First-principles data

Calculations on F on O's site in a stack of monoclinic HfO2(001) between TiN(111) electrodes (8.4 Å from the electrode's outer plane at interface 1, in the monoclinic HfO2, at a site bonded to 3 Hf, 6.3×10¹³ per cm²) with DFT (r2SCAN) (remark: one site in one model; not checked against measurements) yield a defect formation energy, E_F set by the metal electrode, μ from the total energies of the F2 and O2 molecules of 0.87 eV. Calculations on N on O's site in a stack of amorphous SiO2 between TaN(001) electrodes with 4.0 more O per nm² (9.5 Å from the electrode's outer plane at interface 1, in the amorphous SiO2, at a site bonded to 2 Si, 8.0×10¹³ per cm²) with DFT (r2SCAN) (remark: one site in one model; not checked against measurements) yield a defect formation energy, E_F set by the metal electrode, μ from the total energies of the N2 and O2 molecules of 4.98 eV. Calculations on Si on Ta's site in a stack of amorphous Ta2O5 between TiN(001) electrodes with 5.2 more O per nm² (site coordinated to 1 N and 6 O, 2.7 Å from the electrode's surface plane at interface 1, 8.6×10¹³ cm⁻²) with DFT-PBEsol (remark: one site in one model; not checked against measurements) yield a formation energy at the electrode's Fermi level (against Si and bcc Ta) of 1.70 eV.